r²SCAN+rVV10//rev-vdW-DF2 gives adsorbed COOH on Me-amd-precovered (3.1 nm⁻²) Ru(0001) (1.59 nm² cell, Me-amd: N,N'-dimethylacetamidinate) (remark: the same calculation in rev-vdW-DF2 missed its lab check on clean surfaces; the clean surface's cell may differ in width) a change in adsorbate binding energy from the clean surface (positive = weakened, negative = strengthened) of 0.14 eV.